We ran r2SCAN on VF4 (P2_1/c) (bands: r2scan) and found that its width of the frontier d band is 0.91 eV, its strongest hopping in the frontier d bands is 0.111 eV, its dimensions in which the strong hoppings join the ions is 2 and its spread of the frontier d orbitals' levels is 0.00 eV. When Lu3Zr3B2S4 (P-3m1) (no spin) is calculated with PBE, the bulk modulus is 116 GPa.